{"formula": "Tb3Mg5Ni4H16", "sg": "R3", "case": "element: Ni", "xc": "r2SCAN, with a core hole", "mean Ni 2p3/2 core-level binding energy from core-hole calculations [eV]": 853.94, "range of Ni 2p3/2 core-level binding energies across sites [eV]": 0.08}